YAlB2O6 (P63/m) by AFQMC on the volume (with the RPA's size correction) → bulk modulus from auxiliary-field quantum Monte Carlo 176 GPa, equilibrium volume V0 from auxiliary-field QMC 9.77 Å³/atom, auxiliary-field quantum Monte Carlo correction to the volume 0.0 %